Calculated properties

PBEsol+SOC predicts that substitutional W on the Ti site in Heusler TiCo2Al (12.5% W) has a DOS within ~0.4 eV of E_F of 0.601 states/eV per atom, a net magnetic moment of the simulation cell (spin only) of 9.759 μB, a largest atomic spin magnetic moment of 0.701 μB and a largest orbital moment magnitude on any atom of 0.041 μB.
HISS gives a (11-20)-oriented surface of BaReF6 (barium rhenium fluoride) [R-3m, no. 166] (11.2 Å film) an ionization energy of 7.8 eV.